DFT results

| Compound | Space group | Method | Remark | Energy of formation [eV per atom] | observed |
|---|---|---|---|---|---|
| TaFePd<sub>4</sub> | Cmmm | DFT-r2SCAN | doubtful: it includes the strain energy of another functional's geometry | -0.3 | - |
| PuPd<sub>2</sub>Si<sub>2</sub> | I4/mmm | DFT-r2SCAN | - | -0.9 | - |
| PuGe<sub>3</sub> | Pm-3m | DFT-r2SCAN | not the ground state | -0.4 | - |
| SrCu<sub>4</sub>Ge<sub>3</sub> | P4/mmm | DFT-HSE06 | - | -0.2 | - |
| Pd<sub>6</sub>Mg<sub>2</sub>B | Fm-3m | DFT-PBEsol | - | -0.6 | - |
| ordered LiMg<sub>0.5</sub>Cd<sub>0.5</sub>Bi | P-4m2 | MACE-MPA-0+D3(BJ) (machine-learned potential) | - | -0.3 | - |
| C<sub>10</sub>H<sub>6</sub>Ga<sub>2</sub>F<sub>4</sub>N<sub>4</sub> | C2/m | PBEsol+D3 | doubtful: it includes the strain energy of another functional's geometry | -0.3 | - |
| Mo<sub>3</sub>GaC<sub>2</sub> | P6<sub>3</sub>/mmc | PET-OMat-S (machine-learned potential) | - | -0.1 | - |
| AuInS<sub>2</sub> | P4<sub>2</sub>/m | PET-OMat-S (machine-learned potential) | - | -0.4 | - |
| ScIn<sub>4</sub> | P2<sub>1</sub>/m | DFT-PBEsol | - | -0.2 | - |
| WSb<sub>2</sub> | Pnnm | PET-OMAD-S (machine-learned potential) | - | 0.3 | - |
| CoFe2Ni9 | P4/mmm | MACE-MPA-0 (machine-learned potential) | - | -0.1 | - |
| SrGeSb2O8 | C2/m | SOGGA11 | - | -1.3 | - |
| CoNi | Pm-3m | DFT-PBEsol | - | 0.2 | - |
| Mg2Al3GaTe8 | C2 | PET-OMAD-S (machine-learned potential) | - | -0.5 | - |
| TiRhPdGa | F-43m | DFT-HSE06 | doubtful: it includes the strain energy of another functional's geometry | -0.9 | - |
| Ca<sub>2</sub>Pt<sub>2</sub>Al | Immm | r2SCAN+rVV10 | doubtful: it includes the strain energy of another functional's geometry | -1.0 | - |
| K2RuI6 | Fm-3m | MACE-MPA-0 (machine-learned potential) | - | -0.8 | - |
| Nb<sub>2</sub>WSi<sub>3</sub>C<sub>6</sub> | P3m1 | DFT-r2SCAN | - | 0.0 | - |
| CuGaSi<sub>2</sub>O<sub>6</sub> | R3 | BLYP | - | -2.0 | - |
| Ge<sub>3</sub>PO<sub>4</sub>F<sub>3</sub> | R3 | DFT-r2SCAN | doubtful: it includes the strain energy of another functional's geometry | -2.0 | - |
| IrZn<sub>2</sub>Ge | P6<sub>3</sub>/mmc | DFT-r2SCAN | - | -0.3 | - |
| CrFe<sub>3</sub> | P4/mmm | PET-OMat-S (machine-learned potential) | - | 0.1 | - |
| In2MoWN6 | R3 | DFT (LDA) | doubtful: it includes the strain energy of another functional's geometry | -0.3 | - |
| SrZrSO6 | P312 | DFT (LDA) | doubtful: it includes the strain energy of another functional's geometry | -2.6 | - |
| KLiZnTe2 | I-4m2 | WC | - | -0.8 | - |
| PtNi<sub>5</sub>Si<sub>6</sub> | Pmm2 | DFT (LDA) | - | -0.5 | - |
| V2GaO6 | C2/m | DFT-r2SCAN | - | -2.4 | - |
| AgBGeS<sub>4</sub> | I-4 | PBEsol+D3(BJ) | - | -0.4 | - |
| C<sub>12</sub>H<sub>12</sub>Cl<sub>4</sub>N<sub>2</sub>Ni | P-1 | r2SCAN+rVV10 | doubtful: it includes the strain energy of another functional's geometry | -0.2 | - |
| Hf4NbWN6 | Amm2, #38 | DFT (LDA) | doubtful: it includes the strain energy of another functional's geometry | -1.8 | - |
| UO3 | Pm-3m | LAK | doubtful: it includes the strain energy of another functional's geometry | -3.5 | formation enthalpy = -1213.7 kJ/mol (δ, powder, 298.15 K, solution calorimetry) |